Simulation summary

With r²SCAN, we obtain for an O atom (bonded to 1 In, 1 Ga and 1 Zn; to 2 In, 1 Ga and 1 Zn without the defect; 2.94 Å from the defect) at an O vacancy holding one H (charge +1; as H on metal; the missing O was bonded to 1 In and 2 Ga; nearest metals Ga at 1.7 Å, In at 2.2 Å, Ga at 2.5 Å, Zn at 3.0 Å and Ga at 3.5 Å) in amorphous InGaZnO4 of low density (5.53 g/cm³) (remark: not checked against measurements; a learned potential made the glass; without the cell's charged background, about 0.2 eV higher per unit of positive charge; with the core hole its sign may differ) an initial-state O 1s binding-energy shift (relative to its element's mean in the defect-free film) of 0.24 eV and an initial-state O 1s binding-energy shift (relative to the same atom without the defect) of -0.09 eV.

With r2SCAN+rVV10, we obtain for a surface Si atom (bonded to 4 O, and to O of the adsorbate; 1.5 Å below the adsorbate-free surface's top heavy atom) beside intact adsorbed BuPO3H2 on dried amorphous SiO<sub>2</sub> substrate with exposed, strained silicon sites and 1.4 × 10¹⁴ free OH groups per cm² (at a coverage of 0.69/nm²) (remark: one small patch, and a learned potential made the glass; the surface is metastable, as it has a lower form; at best metastable, as a reacted form is lower) a shortest bond length Si-O of 1.71 Å, a longest bond length Si-O of 1.82 Å and a bond length Si-O (to the adsorbate) of 1.74 Å.

With r²SCAN, we obtain for CSi (P6<sub>3</sub>mc) (4H polytype, [0001] uniaxial tension, all other stress components zero) a distance between the Si-C neighbours that the load stretches most (at 12.5% tensile strain) of 2.152 Å, a distance between the Si-C neighbours that the load stretches most (at 15% tensile strain) of 2.237 Å, a distance between the Si-C neighbours that the load stretches most (at 16.2% tensile strain) of 2.282 Å and a distance between the Si-C neighbours that the load stretches most (at 17.5% tensile strain) of 2.331 Å.

Calculations on a single Mo atom adsorbed on Ru(10-10) with GGA-PBEsol (remark: the same calculation in r2SCAN+rVV10 missed its lab check on metal adatoms) yield an adsorption energy from the free atom (negative if bound) of -6.377 eV.

Calculations on ScOs3B4 (Cmcm) (r2SCAN structure, axes a < c < b) with r²SCAN yield a mean Fermi velocity of 4.21 ×10⁵ m/s.

With r2SCAN ΔSCF, we obtain for a defect pair of a chlorine interstitial defect and substitutional sulfur in diamond cubic Si (Fd-3m) (charge +1, atom: S with 6 Si at 2.30 to 2.96 Å and 1 Cl at 2.63 Å, part of the defect) (remark: such values missed their lab check, which had only other elements; one k-point can split like atoms by about 0.3 eV) an initial-state part of the S 2p shift (relative to S on Si's site at charge 0) of -0.15 eV.

Calculations on AlMe2(OiPr) adsorbed on hydroxylated monoclinic HfO2(-111), with 2.3 terminal OH, 2.3 bridging OH and 2.3 H2O per nm² (not dissociated, surface concentration 0.76E14 cm-2) with r2SCAN+rVV10 (remark: not checked against measurements; counts from the monomer, though the vapour can be largely dimers) yield an adsorption energy (negative if bound) of -2.34 eV.